First-principles data

| compound | system | theory | remark | ordinary weak-field Hall coefficient at 295 K (negative if electron-like) (field along a) [×10⁻¹⁰ m³/C] | ordinary weak-field Hall coefficient at 295 K (negative if electron-like) (field along c) [×10⁻¹⁰ m³/C] | ordinary weak-field Hall coefficient at 295 K (negative if electron-like) (averaged over directions) [×10⁻¹⁰ m³/C] |
|---|---|---|---|---|---|---|
| ThCr2Si2-type BaRu2As2 | r2SCAN-optimized geometry | r2SCAN + Boltzmann transport with a constant relaxation time | this method missed its lab check on Hall coefficients for a constant mean free path | 5.62 | -9.11 | 0.707 |